Simulation summary

GeBiSb3Se7 (P3m1) / r²SCAN (remark: doubtful: it includes the strain energy of another functional's geometry) / heat of formation -0.28 eV/atom
AlGa2P3 (P3m1) / RPBE (remark: doubtful: it includes the strain energy of another functional's geometry) / heat of formation -0.50 eV/atom
AlCuCoHf (Pmm2) / r²SCAN / heat of formation -0.10 eV/atom
V2CSi (R-3m) / GGA-PBEsol / heat of formation -0.52 eV/atom
ordered WS0.5Se1.5 (P3m1) / LDA / heat of formation -0.67 eV/atom
InTlSe2 (I4/mcm) / PET-OMAD-S (machine-learned potential) / heat of formation -0.18 eV/atom
InB2Sb3 (P3m1) / GGA-PBE / heat of formation 0.38 eV/atom
ZnSiN2 (zinc silicon nitride) (P-6m2) / PET-OMAD-S (machine-learned potential) (remark: doubtful: it includes the strain energy of another functional's geometry) / heat of formation 0.30 eV/atom
ordered Zr0.5Ti0.5N (P-6m2), initially P3m1 / WC (remark: doubtful: it includes the strain energy of another functional's geometry) / heat of formation -1.81 eV/atom
AlBN2 (Pmm2) / LDA (remark: doubtful: it includes the strain energy of another functional's geometry) / heat of formation -1.06 eV/atom
Ho2VPO8 (I-4m2) / PBE+U / heat of formation -3.36 eV/atom
Ga5InP6 (Cm) / r²SCAN / heat of formation -0.49 eV/atom
Ni8CoFe2Mn (C2/m) / SevenNet-0 (machine-learned potential) / heat of formation -0.04 eV/atom
Fe2RuLaO6 (R3) / r²SCAN (remark: doubtful: it includes the strain energy of another functional's geometry) / heat of formation -1.93 eV/atom
AgMnGe (I4/mmm) / GGA-PBEsol / heat of formation 0.18 eV/atom
Mg2Co3Cu3C2 (P-4m2) / LAK (remark: doubtful: it includes the strain energy of another functional's geometry) / heat of formation 0.30 eV/atom
Pd3Pt3La2 (P-4m2) / AM05 (remark: doubtful: it includes the strain energy of another functional's geometry) / heat of formation -0.77 eV/atom
Sn3FeRbO8 (Cm) / PBE+U / heat of formation -2.02 eV/atom
WHfTe8 (P422) / r²SCAN (remark: doubtful: it includes the strain energy of another functional's geometry) / heat of formation -0.26 eV/atom
RuFe2Pd (P4/mmm) / MACE-MPA-0 (machine-learned potential) (remark: not the ground state) / heat of formation 0.13 eV/atom
RuZrSr2O6 (I4/m) / SCAN (remark: doubtful: it includes the strain energy of another functional's geometry) / heat of formation -2.91 eV/atom
BN (boron nitride) (Fmm2) / vdW-DF-cx / heat of formation -1.50 eV/atom [expt.: BN (hexagonal, P63/mmc): formation enthalpy -1.318 eV/atom (298 K)]
HfSi2C3 (Imm2) / GGA-PBE / heat of formation 0.28 eV/atom
Ni8PI (P-4) / GGA-PBE / heat of formation 0.09 eV/atom
Ti3YN (Pm-3m) / GGA-PBE (remark: doubtful: it includes the strain energy of another functional's geometry) / heat of formation -0.48 eV/atom
InGaS2 (P-6m2) / r²SCAN (remark: doubtful: it includes the strain energy of another functional's geometry) / heat of formation -0.71 eV/atom
SbNbSe4 (Cmmm) / GGA-PBE / heat of formation -0.31 eV/atom
BiScO3 (R3c) / MACE-MPA-0 (machine-learned potential) / heat of formation -2.53 eV/atom
Zn2SrAs2 (P-3m1) / PET-OMAD-S (machine-learned potential) / heat of formation -0.66 eV/atom
Pb2Si4C3Ge3 (P3m1) / optB88-vdW / heat of formation 0.20 eV/atom
Cd5Mg2S7 (R3m) / PET-OMat-S (machine-learned potential) / heat of formation -0.86 eV/atom
ZnCuO2 (P3m1) / SevenNet-l3i5 (machine-learned potential) / heat of formation -0.87 eV/atom